When an F atom (bonded to Hf of the surface) of reacted HF (split into F (on Hf) and H (on O)) on fluorine-terminated m-HfO2(001) with a bridging F density of 7.6 nm⁻² (adsorbed at an areal density of 0.95/nm²) is calculated with r²SCAN ΔSCF on r²SCAN+rVV10 geometries (remark: its lab check passed, but had no case like this; one of several forms of this termination; the surface is metastable, as it has a lower form; other products may be lower), the F 1s core ionization energy (relative to the vacuum level of the surface with no adsorbate, calibrated using one experimental peak) is 689.85 eV.